Simulation summary

crystal	space group	method	magnetic anisotropy field μ₀H_K calculated self-consistently with r²SCAN [T]	magnetic hardness parameter κ (self-consistent r2SCAN)	self-consistent r2SCAN energy-product limit [kJ/m³]	magnetization μ_0M (r2SCAN) [T]
hexagonal Lu₂Fe₉Ga	P6̄m2	r2SCAN meta-GGA	-3.2	0.00	0	1.41
hexagonal YFe₃Co₂	P6/mmm	r2SCAN meta-GGA	-1.3	0.00	0	1.45